solution-phase reaction H2O2 + Si(OH)(SiH3)2(OSiH3) → H2O + Si(OH)(SiH3)(OSiH3)2 (solvent: water), undissociated solutes at 1 mol L⁻¹ in pure water, no explicit solvent molecules / LC-ωPBE-D3(BJ)/SMD//B3LYP-D4 (remark: checked against only a few measurements) / ΔG_rxn at 25 °C -534.8 kJ mol⁻¹
solution-phase reaction S(O)2(OH)(OOH) + SiH2(SiH3)2 → H2SO4 + SiH2(SiH3)(OSiH3) (solvent: water), undissociated solutes at 1 mol L⁻¹ in pure water, no explicit solvent molecules / LC-ωPBE-D3(BJ)/SMD//B3LYP-D4 (remark: checked against only a few measurements) / ΔG_rxn at 25 °C -504.8 kJ mol⁻¹
aqueous reaction H3PO4 + Si(OH)3(NHSi(OH)3) → Si(OH)3(NH2) + Si(OH)3(OP(O)(OH)2), undissociated solutes at 1 mol L⁻¹ in pure water, no explicit solvent molecules / LC-ωPBE-D3(BJ)/SMD//B3LYP-D4 (remark: checked against only a few measurements) / ΔG_rxn at 25 °C -32.1 kJ mol⁻¹
solution-phase reaction HF + Ge(OH)(GeH3)3 → H2O + GeF(GeH3)3 (solvent: water), undissociated solutes at 1 mol L⁻¹ in pure water, no explicit solvent molecules / ωB97M-V/C-PCM//B3LYP-D4 (remark: checked against only a few measurements) / ΔG_rxn at 25 °C -28.9 kJ mol⁻¹
aqueous reaction CH3COOH + Zn(OH)(OZn(OH)(H2O)2)(H2O)2 → Zn(OH)(OC(O)(CH3))(H2O)2 + Zn(OH)2(H2O)2, undissociated solutes at 1 mol L⁻¹ in pure water, no explicit solvent molecules / r2SCAN-D4/SMD//B3LYP-D4 (remark: checked against only a few measurements) / ΔG_rxn at 25 °C 20.1 kJ mol⁻¹
solution-phase reaction HF + SiF3(OSiF3) → SiF4 + SiF3(OH) (solvent: water), undissociated solutes at 1 mol L⁻¹ in pure water, no explicit solvent molecules / r2SCAN-D4/SMD//B3LYP-D4 (remark: checked against only a few measurements; the continuum hydrates HF too weakly) / ΔG_rxn at 25 °C -29.6 kJ mol⁻¹
solution-phase reaction CH3C(O)OOH + SiH(OH)3 → CH3COOH + Si(OH)4 (solvent: water), undissociated solutes at 1 mol L⁻¹ in pure water, no explicit solvent molecules / ωB97M-V/SMD//B3LYP-D4 (remark: checked against only a few measurements) / ΔG_rxn at 25 °C -449.2 kJ mol⁻¹ / electronic energy of reaction -458.7 kJ mol⁻¹
solution-phase reaction HF + SiH(SiH3)(OSiH3)2 → SiHF(OSiH3)2 + SiH4 (solvent: water), undissociated solutes at 1 mol L⁻¹ in pure water, no explicit solvent molecules / PBE0-D3(BJ)/SMD//B3LYP-D4 (remark: checked against only a few measurements; the continuum hydrates HF too weakly) / ΔG_rxn at 25 °C -143.8 kJ mol⁻¹